Calculated properties

We ran r2SCAN+rVV10 on As1 B1 Ba1 S4 (#62) and found that its K_0 is 32 GPa. We ran r2SCAN+rVV10 shifted to the HSE06 gap on Ag1 Po2 Sc1 (#164) and found that its n_o(589 nm) is 3.82 and its index of refraction for c-polarized light (589 nm) is 4.33.